[DFT-HSE06] Ag2CdSiSe4 (I-42m), Hg substituting for Ag, 1 in 8: calculated widest gap near the Fermi level = 1.023 eV, calculated gap between filled and empty levels = 0.000 eV